Computed values

formula & symmetry & case & method & remark & result \\
\hline
orthorhombic Cr2HfN5Nb2 & #44 & - & MACE-MPA-0 (machine-learned potential) & - & lowest ω_opt(Γ) (< 0 if imaginary) -73.06 1/cm \\
trigonal O6ReSrTe & #149 & - & SevenNet-0 (machine-learned potential) & - & lowest ω_opt(Γ) (< 0 if imaginary) -179.6 1/cm \\
RbMgCuTe2 & I-4m2 & - & PBEsol & - & lowest ω_opt(Γ) (< 0 if imaginary) 58.36 1/cm; ε∞ (isotropic average) 6.491; long-wavelength index of refraction (isotropic average) 2.548 \\
trigonal CN2TiZr2 & #156 & - & PET-OMAD-S (machine-learned potential) & - & lowest ω_opt(Γ) (< 0 if imaginary) 147.7 1/cm \\
orthorhombic GaP3Sb2 & #71 & - & PBEsol & - & lowest ω_opt(Γ) (< 0 if imaginary) -84.62 1/cm \\
orthorhombic C4Nb3 & #71 & - & PBEsol & - & lowest ω_opt(Γ) (< 0 if imaginary) 61.78 1/cm \\
FeSn8 & P-62m & - & PET-OMat-S (machine-learned potential) & - & lowest ω_opt(Γ) (< 0 if imaginary) 33.92 1/cm \\
rhombohedral CdGeO3 & #167 & at 10 gigapascals & PBEsol & - & lowest ω_opt(Γ) (< 0 if imaginary) 92.45 1/cm; ε∞ (isotropic average) 4.900; long-wavelength index of refraction (isotropic average) 2.214 \\
orthorhombic C3Hf3MoN & #38 & - & PET-MAD-S 1.6 (machine-learned potential) & - & lowest ω_opt(Γ) (< 0 if imaginary) 94.68 1/cm \\
Ti2Tl3 & Fdd2 & - & PET-OMat-S (machine-learned potential) & - & lowest ω_opt(Γ) (< 0 if imaginary) 38.87 1/cm \\
monoclinic Co2FeNi2Pt5 & #10 & - & EAM (force field) & - & lowest ω_opt(Γ) (< 0 if imaginary) 43.76 1/cm \\
rhombohedral Ni2Si3V & #160 & - & PET-OMat-S (machine-learned potential) & - & lowest ω_opt(Γ) (< 0 if imaginary) 115.2 1/cm \\
FeCo3Cd4 & P4/mmm & - & SevenNet-l3i5 (machine-learned potential) & doubtful: it relaxed to a cell whose proportions differ from the given one's by over 8% & lowest ω_opt(Γ) (< 0 if imaginary) 58.81 1/cm \\
triclinic C36H22Br3N10 & #2 & at 0.5 gigapascals & r²SCAN+D3(BJ) & - & lowest ω_opt(Γ) (< 0 if imaginary) -190.4 1/cm \\
Nb4VCu5 & P4/mmm & - & SevenNet-l3i5 (machine-learned potential) & - & lowest ω_opt(Γ) (< 0 if imaginary) 55.42 1/cm \\
tetragonal AlAs2In3Sb2 & #115 & - & MACE-MPA-0 (machine-learned potential) & - & lowest ω_opt(Γ) (< 0 if imaginary) 41.41 1/cm \\